Simulation summary

Crystal & Space group & Functional & Result \\
\hline
Si$_2$AsPH$_2$ & P2$_1$ & DFT-HSE06 & computed direct band gap 3.07 eV \\
ordered PCl$_{2.5}$I$_{0.5}$Br & Cm & r2SCAN+D4 & cell volume per atom 35.3 Å^3/atom \\